DFT results

PtCuBe4 (space group F222) / r2SCAN / volume 10 Å^3/atom
AlTcB (space group Cmcm) / r2SCAN / volume 11 Å^3/atom
Pd$_{3}$CaSr$_{2}$P$_{3}$ (space group P$\bar{6}$2m) / r2SCAN, for the best-conducting or the mean polarisation / lowest plasmon energy for the most conductive or the average polarisation 3.56 eV
AcSn4 (space group Cmmm) / r2SCAN / formation enthalpy -0.3 eV per atom